Simulation summary

With HSE06 on r²SCAN geometries, we obtain for an In atom (bonded to 5 O at 2.07 to 2.14 Å) in amorphous 1:4:1 indium-gallium-zinc oxide (defect-free, quenched sample 6) (remark: such values missed their lab check, which had only other elements; a learned potential made the glass) a quadrupole coupling C_Q of ¹¹⁵In of 259 MHz.
Calculations on an O vacancy with 2 neighboring O replaced by 2 N, near the a-HfO$_2$/a-SiO$_2$ interface (0.3 Å into the amorphous HfO2 from interface 1) with HISS (remark: one site in one model; includes a wider rearrangement of the stack; the same calculation in HSE06 missed its lab check) yield a transition level above valence band of amorphous HfO2 (0/-2) of 5.38 eV.
With r²SCAN+rVV10, we obtain for one NO molecule in TiSi$_2$O$_6$ glass (at one cell's bottleneck, in a ring of 2 Ti, 4 Si and 6 O atoms, centred 1.88 Å from the nearest atom of the undisturbed glass, closest contact N to O 2.46 Å, at the transition state) (remark: a learned potential made the glass; the search can miss sites where the gas takes an electron or reacts) a harmonic wavenumber of the guest with the glass held still (highest mode) of 1910 cm-1, a harmonic wavenumber of the guest with the glass held still (2nd highest mode) of 310 cm-1, a harmonic wavenumber of the guest with the glass held still (3rd highest mode) of 260 cm-1, a harmonic wavenumber of the guest with the glass held still (4th highest mode) of 180 cm-1 and a harmonic wavenumber of the guest with the glass held still (5th highest mode) of 180 cm-1.
With r²SCAN+rVV10, we obtain for the band of the Si-O stretch of OH bonded to Si (mixed with the motion of the slab's own bonds; one mode per cell) at the reacting site before the step O-SiH3* + H2O → O-SiH2(OH)* + H2 (earlier: SiH3(NiPr2) binds at O-H and loses NiPr2 as HNiPr2) on (101) surface of α-cristobalite SiO$_2$ with 4.9 Q³ silanols/nm² (1.6 nm² cell) a share of the named motion in the band of 68 %.